When a Zn atom (bonded to 4 O; 2.50 Å from the defect) at interstitial H (charge +1; as a hydroxyl; nearest metals Ga at 2.4 Å, Zn at 2.5 Å, Zn at 2.5 Å, Zn at 2.6 Å and Zn at 2.8 Å) in a-Ga-Zn-O (cation ratio Ga:Zn = 1:2) is calculated with LAK on r2SCAN geometries (remark: such values missed their lab check; a learned potential made the glass; includes a lasting rearrangement of the glass), the electric quadrupole interaction constant C_Q(⁶⁷Zn) is -5.3 MHz.
We ran HSE06 on r2SCAN geometries on a Zn atom (bonded to 4 O; 3.17 Å from the defect) at an O vacancy (charge +2; the missing O was bonded to 4 Zn; nearest metals Zn at 2.0 Å, Zn at 2.4 Å, Zn at 2.4 Å, Zn at 2.5 Å and Zn at 3.2 Å) in a-In-Zn-O (cation ratio In:Zn = 1:5) (remark: such values missed their lab check; a learned potential made the glass; includes a lasting rearrangement of the glass; the sign means little, as η is near 1) and found that its electric quadrupole interaction constant C_Q(⁶⁷Zn) is -17.1 MHz.
When a Zn atom (bonded to 4 O at 1.87 to 2.09 Å) in a-In-Zn-O (cation ratio In:Zn = 1:1) (defect-free, melt-quenched sample 3) is calculated with HSE06 on r2SCAN geometries (remark: such values missed their lab check; a learned potential made the glass), the electric quadrupole interaction constant C_Q(⁶⁷Zn) is -26.5 MHz.
We ran HSE06 on r2SCAN geometries on a Zn atom (neighbours O at 1.97, 2.00 and 2.00 Å; H at 1.76 Å; nearest metal In at 3.08 Å; 1.76 Å from the defect) at an O vacancy holding two H (charge +2; as one H on metal and a hydroxyl; the missing O was bonded to 1 In and 3 Zn; nearest metals In at 2.0 Å, Zn at 2.1 Å, Zn at 2.3 Å, Zn at 2.8 Å and Zn at 3.1 Å) in non-crystalline In–Ga–Zn oxide with [In]:[Ga]:[Zn] = 3:1:1 (remark: such values missed their lab check; a learned potential made the glass) and found that its electric quadrupole interaction constant C_Q(⁶⁷Zn) is 20.2 MHz and its quadrupolar asymmetry parameter ηQ is 0.51.
We ran HSE06 on r2SCAN geometries on a Zn atom (bonded to 4 O; 2.85 Å from the defect) at an O vacancy holding one H (charge +1; as H on metal; the missing O was bonded to 2 In and 1 Ga; nearest metals Ga at 1.9 Å, In at 2.3 Å, In at 2.6 Å, Zn at 2.8 Å and In at 3.1 Å) in melt-quenched amorphous InGaZnO4 (quench rate 270 K/ps) (remark: such values missed their lab check; a learned potential made the glass) and found that its electric quadrupole interaction constant C_Q(⁶⁷Zn) is 24.4 MHz.
We ran DFT-r2SCAN on a Zn atom (bonded to 4 O; 3.92 Å from the defect) at interstitial H (charge -1; as H on metal; nearest metals Zn at 1.7 Å, Zn at 1.8 Å, In at 2.1 Å, Zn at 3.1 Å and Zn at 3.7 Å) in a-In-Zn-O (cation ratio In:Zn = 1:2) (remark: such values missed their lab check; a learned potential made the glass; usually not the lowest form at this charge) and found that its electric quadrupole interaction constant C_Q(⁶⁷Zn) is -11.4 MHz and its quadrupolar asymmetry parameter ηQ is 0.64.
We ran LAK on r2SCAN geometries on a Zn atom (bonded to 4 O; 3.07 Å from the defect) at interstitial H (charge +1; as a hydroxyl; nearest metals Zn at 2.4 Å, Zn at 2.5 Å, Zn at 2.7 Å, Ga at 2.9 Å and In at 2.9 Å) in non-crystalline In–Ga–Zn oxide with [In]:[Ga]:[Zn] = 1:3:6 (remark: such values missed their lab check; a learned potential made the glass) and found that its electric quadrupole interaction constant C_Q(⁶⁷Zn) is 26.2 MHz.
We ran HSE06 on r2SCAN geometries on a Zn atom (bonded to 4 O; 3.36 Å from the defect) at an O vacancy (charge 0; the missing O was bonded to 1 Ga and 2 Zn; nearest metals Ga at 1.6 Å, Zn at 1.6 Å, Zn at 1.7 Å, Zn at 3.2 Å and Ga at 3.3 Å) in a-Ga-Zn-O (cation ratio Ga:Zn = 1:5) (remark: such values missed their lab check; a learned potential made the glass) and found that its electric quadrupole interaction constant C_Q(⁶⁷Zn) is -31.0 MHz.